Calculated properties

r²SCAN, from the Fermi surface run on Fe3Co4Al (R-3m) finished: mean plasma frequency = 5.83 eV
DFT-r2SCAN run on Co7GeN (F-43m) finished: bulk modulus = 228 GPa
an optimally tuned hybrid with spin-orbit coupling run on Ba6Cd2As2S5 (R-3m) finished: calculated band gap = 1.63 eV
r²SCAN+rVV10 run on Sr2CaF6 (2-1-11) surface (P3112) finished: surface energy = 0.54 J/m2